* WAgCu (space group I4mm), (100) surface, 10.9 Å film: r2SCAN mean distance to the closest neighbouring atom 2.581 Å, distance between the top and bottom atomic planes of the slab 9.670 Å, shortest interatomic distance 2.420 Å
* SrMg₆Ge₂ (space group #123), Si substitutional on Ge, on 1 of 8 sublattice sites: BEEF-vdW DOS near EF (about ±0.4 eV) 0.353 states/eV per atom
* Pt₄Cu₃Sn (space group #139), (1 0 0)-oriented surface, film 6.0 angstroms in thickness: PBEsol DOS near EF (about ±0.2 eV) 0.667 states/eV per atom
* TiVO₄ (space group #11), (0 0 1)-oriented surface, film 17.9 angstroms in thickness: HSE06 electron affinity χ 3.62 eV
* Sc₂Co₂Si (space group #12), neutral vacant Si site, vs. pure elements, 35 atoms/cell: r2SCAN formation energy 3.68 eV
* Rb₂Te₅ (space group #12), (1 1 0)-oriented surface, film 20.2 angstroms in thickness: r2SCAN ionisation energy 3.70 eV
* YScZn6 (space group P4/mmm), Hg substituting for Zn (next to 8 Zn), 1 in 24: HSE06 DOS near EF (about ±0.4 eV) 0.261 states/eV per atom
* hexagonal UPt₃, (0001)-oriented surface, film 5.0 angstroms in thickness: PBEsol DOS near EF (about ±0.2 eV) 1.864 states/eV per atom, degree of spin polarisation around EF 81.82 %, maximum local spin moment 1.460 μB